Simulation summary

At the r²SCAN level, an O atom (bonded to 4 In; 3.68 Å from the defect) at interstitial H (charge -1; as H on metal; nearest metals Zn at 1.6 Å, Zn at 1.7 Å, Ga at 2.7 Å, In at 2.9 Å and In at 3.3 Å) in amorphous InGaZnO4 (cooled at 3 K/ps) (remark: not checked against measurements; a learned potential made the glass; usually not the lowest form at this charge; without the cell's charged background, about 0.2 eV higher per unit of positive charge; with the core hole its sign may differ) shows an initial-state O 1s binding-energy shift (relative to its element's mean in the defect-free film) of -0.04 eV and an initial-state O 1s binding-energy shift (relative to the same atom without the defect) of -0.06 eV.